compound	space group	case	functional	remark	result
tetragonal RhCo₄Ga₅(110) surface	P4/mmm, #123	6.1 Å thick film	LDA	doubtful	net magnetic moment μ 0.0 μB per atom
tetragonal TaRh(101) surface	P4/mmm, #123	18.2 Å thick film	LDA	-	electron work function 4.7 eV
triclinic Ba₃AlSb₂SO₈	P1̄, #2	close dopant pair	r2SCAN+SOC	-	density of electronic states g(E) within roughly 0.4 eV on either side of the Fermi level 0.090 states/eV per atom
TiRu₂Ni₃Al₄	-	(110)-cut slab, ≈8 Å thick, Al → Pt substitution at the outermost Al sites	LDA	-	calculated band gap E_g 0.0 eV